Computed values

r2SCAN on r2SCAN+rVV10 geometries predicts that a surface Al atom (bonded to F and 4 O, and to O of the adsorbate; 1.7 Å below the adsorbate-free surface's top heavy atom) beside intact adsorbed EtOH on F/a-Al₂O₃ at 7.2 F atoms nm⁻² (coverage 0.90 per nm²) (remark: one small patch, and a learned potential made the glass; the surface is metastable, as it has a lower form) has a net Bader charge of the aluminum atom in the ground state of 2.53 e and a QTAIM charge of Al in the presence of the core hole, including the hole's charge of 2.99 e.